At the r2SCAN level, an O atom (bonded to 2 In, 1 Ga and 1 Zn; 2.61 Å from the defect) at an O vacancy holding two H (charge 0; as two H on metals; the missing O was bonded to 2 Ga and 1 Zn; nearest metals Zn at 1.8 Å, Ga at 2.0 Å, Ga at 2.2 Å, In at 3.6 Å and Zn at 3.7 Å) in amorphous InGaZnO4 (cooled at 270 K/ps) (remark: such values missed their lab check; a learned potential made the glass; includes a lasting rearrangement of the glass) shows a quadrupole coupling C_Q of ¹⁷O of 2.54 MHz and a field-gradient asymmetry η of 0.22.
At the RPA+rSE@PBEsol//r2SCAN+rVV10 level, HfCl4 adsorbed on fluorinated wurtzite ZnO(10-10), with 11.9 F per nm² (coverage 0.75 per nm², intact) (remark: not checked against measurements; the surface is metastable, as it has a lower form; at best metastable, as a reacted form is lower in r2SCAN+rVV10; a bond of the surface opens) shows an adsorption energy (negative if bound) of -2.50 eV.
According to ωB97M(2)//PBE0-D3(BJ), the gas-phase reaction Ge(NEt2)4 → GeH(NEt2)3 + EtN=CHMe (remark: not checked against measurements) has a reaction enthalpy at 298 K of 94.7 kJ/mol.
According to rev-vdW-DF2 on r2SCAN+rVV10 geometries, one Ru atom on free-standing monolayer 1H-MoS2 with a vacancy of one Mo and all its six S neighbours (remark: the same calculation in r2SCAN+rVV10 missed its lab check; includes a lasting relaxation of the sheet; the empty opening is metastable) has a binding energy (at its deepest site, against the free atom, positive if bound) of 7.62 eV and an energy relative to an adatom on the pristine sheet (at its deepest site) of -4.43 eV.